Computed values

With HSE, we obtain for AlAs4Ga3Mg4O4 (P1) a calculated band gap of 1.80 eV.

Calculations on Mg2AgInS4 (Cm) with r²SCAN yield a θ_D^el of 259.8 K.

With r2SCAN+D3(BJ), we obtain for S2Se4SnTi2 (P3m1) (keeping the Hf2SnS2Se4 lattice) an average nearest-neighbor distance ⟨d_NN⟩ of 2.581 Å and an average distance from the Ti site to its 6 nearest neighbors of 2.571 Å.

Calculations on H6IrPbRb (P3m1) with DFT-LDA yield a static dielectric constant κ of 24.3.